Relaxed structures from a DFT study of an O vacancy near the interface of orthorhombic Hf0.5Zr0.5O2(100) on amorphous Al2O3

They can include metastable forms and reference structures, such as a clean host or a free molecule. Learned potentials proposed many of the starting structures, and made any amorphous part.

A periodic cell (Al54Hf25O180Zr25, charge +1, net moment 1 μB), relaxed in r2SCAN:
284
Lattice="11.3069 0 0 0.0483 11.343 0 0 0 24.4208" pbc="T T T"
O 6.21 1.562 0.131
O 7.094 3.948 0.113
O 3.668 8.171 0.111
O 4.489 10.729 0.056
O 1.373 3.419 0.17
O 4.662 4.45 0.249
O 8.57 6.135 0.216
O 7.34 8.754 0.25
O 10.106 10.216 0.289
O 8.951 2.194 0.441
O 1.867 11.025 0.519
O 11.118 6.371 0.589
Zr 6.404 11.062 0.998
Zr 4.129 6.37 1.062
Zr 11.063 8.32 1.101
Zr 1.923 1.681 1.157
Zr 8.865 4.281 1.164
Hf 9.889 0.636 1.519
Hf 5.552 3.017 1.488
Hf 1.087 5.049 1.458
Hf 3.236 9.7 1.463
Hf 7.494 7.196 1.566
O 3.798 1.788 1.807
O 8.194 10.934 1.942
O 10.653 3.966 2.043
O 1.526 8.537 2.019
O 5.903 6.125 2.262
O 9.452 7.924 2.392
O 0.422 1.128 2.479
O 2.821 5.605 2.545
O 5.07 10.188 2.471
O 7.325 3.389 2.59
O 6.071 1.181 2.718
O 3.858 7.978 2.733
O 1.645 3.365 2.787
O 8.362 5.664 2.821
O 10.591 10.272 2.804
O 7.096 8.528 3.148
O 2.64 10.899 3.127
O 9.396 1.737 3.211
O 0.396 6.298 3.162
O 4.884 3.886 3.25
Zr 4.347 0.619 3.737
Zr 8.839 9.651 3.696
Zr 11.143 2.873 3.789
Zr 2.098 7.409 3.78
Zr 6.587 5.097 3.901
Hf 7.568 1.82 4.087
Hf 3.076 4.07 4.132
Hf 9.888 6.356 4.085
Hf 5.317 8.632 4.106
Hf 0.801 10.877 4.082
O 3.167 1.996 4.626
O 0.927 8.835 4.627
O 7.718 11.089 4.618
O 9.991 4.317 4.653
O 5.44 6.597 4.714
O 0.152 1.257 5.125
O 9.214 8.083 5.089
O 4.686 10.373 5.13
O 6.943 3.506 5.215
O 2.417 5.813 5.151
O 5.802 1.283 5.372
O 1.312 3.535 5.407
O 8.095 5.815 5.393
O 3.548 8.112 5.383
O 10.358 10.354 5.401
O 8.851 2 5.828
O 11.117 6.544 5.831
O 6.605 8.826 5.827
O 2.08 11.052 5.837
O 4.35 4.271 5.853
Zr 1.957 1.765 6.406
Zr 8.758 4.07 6.424
Zr 4.225 6.354 6.419
Zr 11.012 8.615 6.396
Zr 6.516 10.881 6.388
Hf 9.992 0.594 6.713
Hf 0.975 5.129 6.728
Hf 7.767 7.407 6.715
Hf 3.262 9.679 6.744
Hf 5.506 2.853 6.754
O 3.797 1.682 7.291
O 10.599 3.96 7.293
O 6.085 6.237 7.261
O 1.545 8.55 7.288
O 8.333 10.791 7.297
O 0.464 1.088 7.739
O 2.747 5.631 7.741
O 7.279 3.387 7.786
O 9.532 7.934 7.764
O 5.059 10.177 7.809
O 6.165 1.127 8.028
O 1.626 3.363 8.048
O 8.461 5.657 7.988
O 3.906 7.937 8.015
O 10.672 10.181 8.012
O 9.417 1.734 8.476
O 4.908 3.955 8.495
O 0.391 6.271 8.46
O 7.176 8.487 8.469
O 2.696 10.788 8.505
Zr 4.405 0.559 9.038
Zr 6.629 5.15 9.018
Zr 2.13 7.375 9.022
Zr 11.12 2.845 9.051
Zr 8.863 9.695 9.067
Hf 9.893 6.381 9.343
Hf 0.834 10.812 9.289
Hf 7.622 1.842 9.407
Hf 3.1 4.011 9.354
Hf 5.393 8.569 9.411
O 5.372 6.525 9.842
O 3.227 1.966 9.931
O 0.954 8.807 9.915
O 10.053 4.351 9.96
O 7.733 11.155 9.963
O 0.216 1.173 10.318
O 2.435 5.723 10.271
O 6.983 3.563 10.374
O 9.312 8.102 10.418
O 8.062 5.879 10.539
O 4.759 10.323 10.526
O 10.321 10.419 10.61
O 5.76 1.321 10.692
O 1.323 3.465 10.706
O 3.542 8.062 10.702
O 6.778 8.877 11.024
O 8.9 2.014 11.142
O 4.348 4.24 11.223
O 11.137 6.601 11.182
O 2.145 10.912 11.21
Zr 1.931 1.554 11.527
Zr 8.651 4.165 11.64
Zr 11.081 8.745 11.641
Zr 4.128 6.274 11.66
Zr 6.55 10.857 11.7
Hf 0.868 5.065 11.871
Hf 7.901 7.418 11.956
Hf 10.033 0.596 12.134
Hf 5.387 2.747 12.119
Hf 3.435 9.56 12.134
O 5.924 6.811 12.379
O 10.495 4.108 12.599
O 8.469 10.667 12.696
O 3.497 1.977 12.756
O 2.38 5.984 12.756
O 1.532 8.553 12.804
O 0.427 1.588 12.923
O 7.091 3.437 12.932
O 8.364 5.72 13.083
O 9.694 8.089 13.12
O 11.128 10.356 13.098
O 6.22 0.969 13.2
O 5.24 9.868 13.236
O 3.849 7.761 13.518
O 9.428 1.951 13.842
Al 11.008 2.938 13.841
O 1.44 3.879 13.796
O 7.399 8.265 13.816
Al 5.669 7.755 13.938
O 2.896 10.449 13.939
Al 2.115 7.201 14.069
Al 8.677 9.511 14.075
Al 2.96 2.93 14.156
O 4.425 3.877 14.196
Al 1.216 9.945 14.163
Al 7.868 2.637 14.266
O 0.318 6.349 14.488
Al 7.702 5.7 14.713
Al 10.2 7.368 14.713
Al 6.376 0.302 14.821
O 5.955 6.066 14.848
Al 4.245 9.895 15.021
O 8.152 4.081 15.29
Al 1.036 4.91 15.338
Al 4.455 5.221 15.289
O 1.528 8.46 15.301
O 7.768 10.537 15.279
O 2.733 5.878 15.411
O 10.041 9.083 15.378
O 6.987 1.784 15.487
O 10.935 3.731 15.468
O 5.357 8.509 15.534
O 2.377 2.221 15.567
O 0.809 11.048 15.597
O 8.901 6.649 15.681
O 5.054 11.304 15.82
Al 9.468 3.815 16.405
Al 1.687 0.978 16.464
Al 11.003 10.057 16.507
O 3.319 9.806 16.585
Al 6.244 8.15 17.013
Al 2.115 8.674 16.962
Al 8.214 10.322 16.974
O 4.378 5.062 17.094
Al 7.324 2.005 17.166
O 9.091 2.286 17.2
O 1.132 5.088 17.229
O 6.747 6.439 17.422
O 7.976 8.619 17.371
O 9.82 10.948 17.434
Al 4.372 10.962 17.509
O 9.49 5.043 17.608
Al 2.785 5.698 17.622
Al 8.64 6.802 17.591
O 0.504 1.448 17.723
O 7.32 0.322 17.786
O 2.806 0.61 17.804
O 6.518 3.333 17.793
O 0.661 9.3 17.776
Al 5.934 4.919 17.949
O 5.477 9.427 17.953
O 2.625 7.41 18.058
Al 10.147 1.243 18.151
Al 11.06 5.48 18.258
O 10.594 7.158 18.254
O 5.068 0.287 19.047
Al 1.669 1.096 19.126
Al 11.24 8.482 19.195
Al 6.91 0.163 19.498
O 2.921 5.483 19.472
O 8.347 6.537 19.454
Al 5.139 9.242 19.647
O 10.202 2.151 19.72
O 1.684 2.874 19.725
O 5.878 4.97 19.715
O 5.002 7.463 19.765
O 10.865 4.822 19.909
Al 3.197 7.352 19.912
O 3.368 9.263 19.885
O 0.552 11.102 19.875
O 8.779 0.215 20.127
O 9.788 8.975 20.137
O 6.846 1.741 20.28
Al 3.014 3.94 20.322
O 4.425 2.885 20.371
Al 0.102 3.211 20.413
O 8.187 3.792 20.442
Al 9.146 5.217 20.399
Al 6.331 6.518 20.387
O 6.531 10.058 20.419
O 2.732 0.561 20.478
Al 4.405 1.111 20.454
Al 8.618 2.029 20.648
Al 6.276 3.436 20.573
O 0.997 8.572 20.645
Al 10.268 10.668 20.638
Al 2.068 10.213 20.684
Al 8.561 7.813 20.846
O 9.215 6.333 21.747
O 3.063 7.201 21.813
O 5.002 0.323 21.959
O 2.439 4.369 21.978
O 0.215 2.775 22.109
O 6.314 6.186 22.119
O 7.854 8.719 22.222
Al 6.336 10.343 22.171
O 10.89 10.306 22.23
O 8.778 2.031 22.404
O 6.264 3.462 22.357
O 0.391 6.541 22.438
Al 0.14 8.351 22.388
O 2.76 10.12 22.37
O 5.31 8.889 22.5
Al 2.03 6.005 22.675
Al 3.59 8.597 22.83
Al 1.784 3.012 22.936
Al 3.633 0.157 23.114
Al 6.555 7.741 23.12
O 2.744 1.634 23.366
Al 10.203 2.519 23.422
Al 10.04 6.153 23.428
O 7.473 10.894 23.43
Al 7.372 2.446 23.499
Al 6.019 4.929 23.461
O 9.951 8.081 23.489
O 9.98 4.286 23.718
Al 8.717 9.476 23.68
O 0.981 8.94 23.832
Al 0.404 10.706 23.823
O 11.171 1.13 24.195
O 2.382 5.868 24.39
O 5.925 6.659 24.373

A periodic cell (Al54Hf25O180Zr25), relaxed in r2SCAN:
284
Lattice="11.3069 0 0 0.0483 11.343 0 0 0 24.4208" pbc="T T T"
O 6.199 1.59 0.065
O 3.624 8.181 0.106
O 7.496 8.711 0.134
O 4.513 10.771 0.108
O 1.405 3.401 0.189
O 4.699 4.473 0.209
O 8.62 6.115 0.152
O 10.076 10.067 0.394
O 9.029 2.168 0.522
O 11.134 6.443 0.509
O 1.83 10.979 0.525
Zr 6.444 11.084 0.933
Zr 8.866 4.239 1.134
Zr 4.147 6.384 1.054
Zr 1.92 1.627 1.151
Zr 11.109 8.312 1.254
Hf 5.547 3.03 1.445
Hf 1.072 5.064 1.419
Hf 7.548 7.207 1.502
Hf 3.261 9.729 1.465
Hf 9.889 0.599 1.551
O 3.798 1.812 1.808
O 8.18 10.939 1.977
O 10.65 4.047 2.079
O 1.567 8.594 2.077
O 5.932 6.15 2.224
O 9.435 7.907 2.419
O 0.419 1.123 2.505
O 7.312 3.4 2.539
O 2.797 5.629 2.521
O 5.099 10.203 2.479
O 6.077 1.207 2.688
O 3.88 7.983 2.725
O 1.63 3.387 2.791
O 8.37 5.657 2.791
O 10.591 10.244 2.861
O 0.375 6.416 3.09
O 7.098 8.525 3.111
O 2.653 10.938 3.122
O 9.401 1.746 3.226
O 4.88 3.923 3.21
Zr 4.364 0.636 3.719
Zr 8.808 9.649 3.709
Zr 11.148 2.884 3.785
Zr 2.125 7.424 3.789
Zr 6.593 5.118 3.862
Hf 7.564 1.831 4.067
Hf 3.077 4.073 4.11
Hf 9.88 6.36 4.068
Hf 5.332 8.652 4.087
Hf 0.812 10.889 4.101
O 3.175 2.01 4.625
O 0.951 8.853 4.648
O 7.713 11.107 4.623
O 10.005 4.33 4.664
O 5.445 6.605 4.694
O 0.149 1.269 5.139
O 2.416 5.812 5.127
O 9.218 8.084 5.09
O 4.688 10.385 5.127
O 6.944 3.519 5.184
O 5.803 1.298 5.365
O 1.312 3.541 5.411
O 8.095 5.823 5.379
O 3.559 8.12 5.375
O 10.361 10.363 5.427
O 8.841 2.01 5.834
O 4.352 4.279 5.839
O 11.132 6.553 5.807
O 6.626 8.843 5.805
O 2.086 11.071 5.839
Zr 1.955 1.779 6.41
Zr 8.751 4.076 6.415
Zr 4.232 6.356 6.406
Zr 11.011 8.622 6.4
Zr 6.51 10.898 6.389
Hf 9.985 0.605 6.724
Hf 5.502 2.866 6.745
Hf 0.968 5.136 6.723
Hf 7.769 7.412 6.708
Hf 3.266 9.688 6.739
O 6.088 6.239 7.248
O 3.793 1.703 7.295
O 10.587 3.971 7.304
O 1.546 8.564 7.285
O 8.322 10.807 7.304
O 2.739 5.646 7.715
O 0.459 1.1 7.75
O 7.267 3.399 7.779
O 9.527 7.938 7.759
O 5.056 10.19 7.803
O 6.153 1.144 8.034
O 8.457 5.659 7.991
O 3.912 7.944 7.994
O 10.658 10.191 8.024
O 1.617 3.378 8.058
O 0.38 6.277 8.45
O 7.167 8.495 8.45
O 9.403 1.752 8.492
O 4.9 3.964 8.493
O 2.689 10.796 8.497
Zr 4.393 0.575 9.048
Zr 6.627 5.152 9.021
Zr 2.128 7.378 9.006
Zr 11.11 2.857 9.06
Zr 8.845 9.708 9.077
Hf 9.889 6.382 9.348
Hf 0.826 10.821 9.295
Hf 7.604 1.853 9.423
Hf 3.1 4.003 9.367
Hf 5.39 8.576 9.398
O 5.37 6.531 9.822
O 3.19 1.961 9.935
O 0.931 8.807 9.899
O 10.065 4.357 10.004
O 7.705 11.172 9.96
O 2.44 5.724 10.248
O 0.182 1.184 10.33
O 6.991 3.578 10.388
O 9.304 8.102 10.404
O 4.744 10.325 10.508
O 8.062 5.879 10.55
O 10.295 10.435 10.614
O 5.735 1.344 10.717
O 1.307 3.472 10.73
O 3.523 8.06 10.65
O 6.793 8.894 10.999
O 8.882 2.023 11.172
O 4.356 4.231 11.228
O 11.127 6.598 11.177
O 2.114 10.914 11.181
Zr 1.888 1.55 11.544
Zr 4.102 6.274 11.635
Zr 11.06 8.756 11.631
Zr 8.625 4.163 11.672
Zr 6.52 10.865 11.707
Hf 0.799 5.047 11.896
Hf 7.885 7.418 11.955
Hf 3.4 9.54 12.095
Hf 10.022 0.624 12.158
Hf 5.356 2.746 12.21
O 5.911 6.836 12.336
O 10.455 4.118 12.678
O 2.352 5.918 12.745
O 8.45 10.7 12.68
O 3.427 1.997 12.768
O 1.512 8.54 12.761
O 0.395 1.649 12.951
O 7.103 3.403 13.011
O 8.328 5.714 13.113
O 9.67 8.082 13.094
O 11.132 10.37 13.077
O 6.093 0.936 13.218
O 5.205 9.793 13.171
O 3.815 7.711 13.405
O 7.376 8.289 13.81
O 9.421 1.973 13.932
O 1.363 3.895 13.941
Al 5.624 7.833 13.868
O 2.873 10.468 13.875
Al 10.964 2.973 13.973
Al 2.108 7.184 14.021
O 4.415 3.816 14.146
Al 8.643 9.54 14.056
Al 2.89 2.918 14.195
Al 1.205 9.945 14.16
Al 7.929 2.75 14.411
O 0.311 6.387 14.483
Al 10.173 7.386 14.716
Al 7.7 5.737 14.761
O 5.956 6.103 14.793
Al 6.361 0.39 14.857
Al 4.181 9.966 15.014
Al 4.516 5.191 15.187
O 1.594 8.453 15.24
O 7.738 10.603 15.22
O 10.001 9.105 15.313
Al 0.92 4.965 15.42
O 2.803 5.88 15.37
O 6.957 1.868 15.538
O 8.116 4.155 15.484
O 5.219 8.526 15.475
O 2.335 2.126 15.563
O 10.798 3.858 15.622
O 0.765 11.019 15.591
O 8.913 6.646 15.71
O 5.028 11.34 15.809
Al 1.613 0.939 16.516
O 3.184 9.968 16.532
Al 10.94 10.041 16.49
Al 9.402 3.981 16.748
Al 2.126 8.684 16.922
Al 8.149 10.352 16.915
O 4.462 4.938 16.966
Al 6.089 8.165 16.977
Al 7.317 2.026 17.239
O 1.215 5.223 17.221
Al 2.937 5.763 17.291
O 7.791 8.685 17.261
O 9.06 2.333 17.387
O 6.654 6.488 17.424
O 9.75 10.936 17.363
Al 4.307 11.013 17.495
Al 8.588 6.953 17.62
O 7.218 0.314 17.732
O 0.56 9.12 17.674
O 2.787 0.694 17.848
O 0.414 1.382 17.761
O 2.998 7.434 17.801
Al 5.956 4.908 17.923
O 5.284 9.412 17.9
O 6.434 3.251 18.009
O 9.028 5.157 18.019
Al 10.062 1.114 18.355
Al 10.874 8.05 18.793
Al 0.875 5.566 18.947
O 5.026 0.194 19.067
Al 1.637 1.131 19.157
O 2.736 5.364 19.307
Al 6.966 0.084 19.468
O 1.032 7.217 19.497
Al 4.98 9.327 19.602
O 1.664 2.885 19.739
O 5.721 5.003 19.678
O 10.201 2.176 19.826
O 7.92 6.826 19.769
Al 2.952 7.455 19.768
O 3.169 9.309 19.834
O 8.885 0.186 19.879
O 10.948 4.747 19.857
Al 9.075 5.172 19.933
O 4.904 7.556 19.871
O 0.546 11.265 19.921
O 9.841 8.81 20.09
O 6.838 1.62 20.337
O 4.454 2.835 20.251
O 8.111 3.736 20.277
Al 3.06 3.874 20.256
Al 6.233 6.52 20.346
O 6.478 9.997 20.35
Al 6.281 3.4 20.37
O 2.747 0.633 20.542
Al 4.443 1.084 20.455
Al 0.094 3.181 20.495
Al 8.615 1.993 20.634
Al 10.467 10.406 20.697
Al 2.033 10.339 20.788
Al 8.89 7.678 21.158
O 0.72 9.241 21.212
O 9.319 5.975 21.57
O 2.958 7.253 21.779
O 2.547 4.311 21.944
O 5.04 0.314 21.963
O 6.354 6.277 22.078
O 7.741 8.707 22.067
Al 6.348 10.288 22.101
O 0.255 2.737 22.179
O 6.185 3.532 22.213
O 8.72 2.084 22.407
O 0.472 6.35 22.425
Al 0.277 8.111 22.433
O 2.837 10.155 22.435
O 10.193 10.611 22.435
O 5.294 8.905 22.549
Al 2.133 5.926 22.648
Al 3.586 8.596 22.811
O 9.867 7.982 22.901
Al 1.832 2.994 22.953
Al 3.697 0.171 23.132
Al 6.576 7.79 23.129
Al 7.217 2.498 23.31
Al 10.058 5.995 23.293
O 2.793 1.631 23.419
Al 10.181 2.449 23.445
Al 6.037 4.979 23.379
Al 8.85 9.6 23.406
O 7.431 10.883 23.388
O 10.049 4.216 23.774
Al 0.233 10.657 23.811
O 0.81 8.917 23.882
O 11.164 1.075 24.237
O 5.926 6.681 24.344
O 7.12 3.945 24.412
O 2.426 5.839 24.367

A periodic cell (Al54Hf25O180Zr25, charge +2), relaxed in HSE06:
284
Lattice="11.3069 0 0 0.0483 11.343 0 0 0 24.4208" pbc="T T T"
O 6.194 1.592 0.082
O 7.126 3.958 0.052
O 3.65 8.146 0.144
O 7.606 8.617 0.07
O 4.511 10.725 0.087
O 1.399 3.349 0.212
O 4.719 4.483 0.232
O 8.662 6.078 0.15
O 10.116 10.006 0.376
O 8.96 2.157 0.472
O 11.168 6.421 0.459
O 1.829 10.953 0.515
Zr 6.415 11.129 0.973
Zr 8.885 4.229 1.148
Zr 4.178 6.361 1.082
Zr 1.934 1.595 1.179
Zr 11.131 8.252 1.222
Hf 1.097 5.039 1.436
Hf 5.552 3.04 1.472
Hf 7.594 7.196 1.503
Hf 3.268 9.714 1.485
Hf 9.88 0.585 1.563
O 3.802 1.811 1.818
O 8.168 10.926 1.942
O 10.661 4.038 2.073
O 1.554 8.598 2.065
O 5.954 6.183 2.227
O 9.474 7.91 2.409
O 0.425 1.129 2.505
O 2.811 5.637 2.535
O 5.1 10.221 2.474
O 7.319 3.413 2.561
O 6.077 1.214 2.701
O 3.869 8 2.749
O 1.634 3.394 2.806
O 8.387 5.659 2.788
O 10.551 10.298 2.879
O 0.386 6.426 3.056
O 7.114 8.538 3.085
O 2.656 10.965 3.103
O 9.403 1.774 3.193
O 4.893 3.956 3.213
Zr 4.363 0.636 3.735
Zr 8.8 9.646 3.711
Zr 11.153 2.885 3.788
Zr 2.123 7.425 3.794
Zr 6.607 5.128 3.865
Hf 7.577 1.846 4.083
Hf 3.087 4.081 4.127
Hf 9.9 6.364 4.075
Hf 5.349 8.644 4.094
Hf 0.809 10.894 4.108
O 3.207 2.023 4.637
O 0.971 8.861 4.648
O 7.747 11.119 4.624
O 10.033 4.34 4.668
O 5.472 6.614 4.707
O 0.16 1.282 5.132
O 2.425 5.827 5.128
O 9.235 8.097 5.081
O 4.707 10.389 5.118
O 6.952 3.538 5.187
O 5.826 1.298 5.372
O 1.331 3.544 5.418
O 8.116 5.829 5.378
O 3.577 8.12 5.387
O 10.399 10.366 5.449
O 8.865 2.038 5.82
O 4.363 4.305 5.843
O 11.155 6.577 5.795
O 6.654 8.866 5.792
O 2.111 11.095 5.826
Zr 1.963 1.785 6.407
Zr 8.758 4.085 6.415
Zr 4.237 6.364 6.41
Zr 11.02 8.628 6.401
Zr 6.52 10.902 6.387
Hf 9.992 0.616 6.725
Hf 5.505 2.876 6.747
Hf 0.974 5.144 6.727
Hf 7.772 7.42 6.712
Hf 3.269 9.698 6.74
O 3.792 1.729 7.307
O 10.586 4.003 7.312
O 6.085 6.276 7.264
O 1.542 8.601 7.303
O 8.322 10.837 7.314
O 0.465 1.119 7.738
O 2.741 5.672 7.718
O 7.272 3.419 7.766
O 9.531 7.959 7.757
O 5.059 10.21 7.794
O 6.151 1.158 8.035
O 8.451 5.679 7.992
O 3.902 7.963 8.007
O 10.652 10.209 8.038
O 1.617 3.396 8.058
O 0.388 6.312 8.446
O 9.416 1.781 8.481
O 4.912 3.991 8.491
O 7.178 8.528 8.454
O 2.7 10.822 8.496
Zr 4.394 0.587 9.036
Zr 11.118 2.869 9.046
Zr 6.626 5.166 9.014
Zr 2.124 7.396 9.004
Zr 8.853 9.722 9.069
Hf 9.889 6.401 9.343
Hf 0.835 10.827 9.295
Hf 7.615 1.862 9.409
Hf 3.107 4.016 9.362
Hf 5.393 8.582 9.399
O 5.383 6.546 9.839
O 3.221 1.979 9.949
O 0.948 8.825 9.929
O 10.096 4.383 10.006
O 7.733 11.182 9.98
O 0.206 1.2 10.311
O 2.445 5.744 10.251
O 7.023 3.595 10.358
O 9.302 8.128 10.415
O 8.075 5.89 10.55
O 4.752 10.343 10.516
O 10.312 10.445 10.631
O 5.758 1.354 10.705
O 1.323 3.483 10.713
O 3.529 8.073 10.664
O 6.783 8.91 11.019
O 8.902 2.049 11.162
O 4.363 4.261 11.233
O 11.127 6.638 11.172
O 2.121 10.94 11.198
Zr 1.891 1.576 11.526
Zr 8.639 4.167 11.646
Zr 4.095 6.292 11.638
Zr 11.053 8.771 11.636
Zr 6.529 10.877 11.688
Hf 0.805 5.077 11.848
Hf 7.876 7.426 11.95
Hf 3.396 9.559 12.096
Hf 10.019 0.63 12.153
Hf 5.347 2.744 12.179
O 5.902 6.846 12.35
O 10.474 4.154 12.653
O 8.434 10.713 12.714
O 3.423 2.025 12.762
O 2.327 5.946 12.753
O 1.492 8.564 12.794
O 0.393 1.664 12.928
O 7.094 3.416 12.971
O 8.346 5.729 13.102
O 9.671 8.111 13.134
O 11.103 10.376 13.112
O 6.091 0.934 13.202
O 5.208 9.8 13.204
O 3.802 7.735 13.413
O 7.387 8.262 13.838
O 9.421 2.007 13.905
Al 10.958 2.994 13.927
Al 5.617 7.859 13.853
O 2.866 10.465 13.896
O 1.369 3.89 13.972
Al 2.087 7.219 14.025
Al 8.651 9.534 14.067
Al 2.898 2.918 14.203
O 4.391 3.85 14.182
Al 1.194 9.95 14.164
Al 7.914 2.761 14.364
O 0.284 6.405 14.543
Al 7.669 5.768 14.713
Al 10.141 7.387 14.742
Al 6.379 0.355 14.827
O 5.936 6.122 14.819
Al 4.201 9.965 14.989
Al 4.49 5.227 15.198
O 1.547 8.469 15.29
O 7.736 10.553 15.272
O 8.063 4.182 15.433
Al 0.886 4.95 15.398
O 2.796 5.978 15.378
O 9.987 9.085 15.415
O 7.01 1.821 15.497
O 5.234 8.529 15.477
O 2.396 2.1 15.574
O 10.758 3.881 15.585
O 0.775 11.018 15.618
O 8.876 6.637 15.769
O 5.052 11.33 15.809
Al 1.678 0.913 16.503
O 3.251 9.903 16.543
Al 10.966 10.048 16.533
Al 9.356 4.083 16.651
Al 6.102 8.191 16.947
Al 2.12 8.704 16.948
O 4.364 5 17.008
Al 8.172 10.336 16.96
Al 7.309 2.037 17.189
O 1.244 5.09 17.207
Al 2.844 5.833 17.217
O 9.056 2.433 17.312
O 7.848 8.631 17.335
O 6.548 6.483 17.439
O 9.774 10.973 17.42
Al 4.346 10.997 17.484
Al 8.319 6.844 17.642
O 7.291 0.343 17.776
O 0.486 1.359 17.769
O 0.626 9.234 17.778
O 2.789 0.6 17.856
O 6.408 3.284 17.858
Al 5.854 4.882 17.929
O 5.36 9.428 17.909
O 9.094 5.236 17.986
O 2.789 7.414 17.981
Al 10.109 1.272 18.12
Al 0.716 5.483 18.878
O 11.136 6.923 18.866
O 5.035 0.244 19.041
Al 1.657 1.01 19.177
Al 0.059 8.53 19.333
Al 6.877 0.134 19.492
O 2.515 5.483 19.543
O 8.032 6.849 19.644
Al 5.072 9.291 19.607
O 5.758 4.99 19.69
O 10.171 1.951 19.791
O 1.655 2.769 19.77
O 10.917 4.522 19.829
O 5.061 7.505 19.838
Al 9.167 5.135 19.919
Al 3.241 7.343 19.93
O 3.316 9.213 19.88
O 0.558 11.018 20.009
O 8.64 0.162 20.142
O 9.856 8.981 20.121
O 8.126 3.731 20.232
O 6.735 1.693 20.326
O 4.392 2.874 20.303
Al 2.951 3.862 20.324
Al 6.384 6.478 20.341
O 6.459 10.024 20.375
O 2.761 0.515 20.522
Al 4.439 1.1 20.463
Al 0.062 2.997 20.487
Al 6.247 3.43 20.483
Al 8.531 1.989 20.634
Al 10.167 10.68 20.68
O 1.058 8.616 20.825
Al 2.105 10.194 20.776
Al 8.979 7.705 21.135
O 9.366 5.981 21.509
O 3.134 7.129 21.831
O 5.008 0.288 21.966
O 2.513 4.229 22.014
O 7.791 8.695 22.015
O 6.488 6.252 22.06
Al 6.353 10.295 22.131
O 0.227 2.622 22.174
O 6.239 3.538 22.28
O 8.721 2.078 22.387
O 0.531 6.292 22.385
Al 0.332 8.044 22.375
O 2.806 10.05 22.426
O 10.376 10.525 22.398
O 5.344 8.873 22.554
Al 2.177 5.857 22.69
O 9.924 7.951 22.822
Al 3.656 8.539 22.863
Al 1.784 2.917 22.983
Al 3.66 0.109 23.127
Al 6.651 7.761 23.108
Al 10.088 5.952 23.277
O 2.747 1.556 23.418
Al 7.299 2.497 23.414
Al 6.077 4.988 23.422
Al 8.874 9.545 23.419
O 7.459 10.843 23.412
Al 10.167 2.416 23.452
O 10.056 4.183 23.757
O 0.856 8.89 23.786
Al 0.278 10.632 23.843
O 11.123 1.042 24.265
O 5.937 6.668 24.311
O 2.449 5.808 24.401
